Simulation summary

Within r2SCAN, orthorhombic PtTi (Pnma) is found to have a DOS at the Fermi level (SOC included) of 0.53 per eV per atom and a cohesive energy with SOC of 5.90 eV atom⁻¹.
Within r2SCAN, hexagonal NbMg$_{14}$Sb (P$\bar{6}$m2) is found to have a DOS at the Fermi level (SOC included) of 0.50 per eV per atom.
Within r2SCAN, tetragonal GaIr$_2$CaP (P4/nmm) is found to have a DOS at the Fermi level (SOC included) of 0.38 per eV per atom.
orthorhombic GaZnHf$_2$ (Amm2) was studied in r2SCAN, where its DOS at the Fermi level (SOC included) equals 0.61 per eV per atom.
Within r2SCAN, tetragonal Au$_2$AgPt (P4/mmm) is found to have a DOS at the Fermi level (SOC included) of 0.40 per eV per atom.
Within r2SCAN, L21 Ni$_2$MgSb is found to have a DOS at the Fermi level (SOC included) of 0.39 per eV per atom.
Within r2SCAN, cubic RhPd$_2$Sb (F$\bar{4}$3m) is found to have a DOS at the Fermi level (SOC included) of 0.58 per eV per atom.
Ga3Sn (I4/mmm) was studied in r2SCAN, where its DOS at the Fermi level (SOC included) equals 0.41 per eV per atom.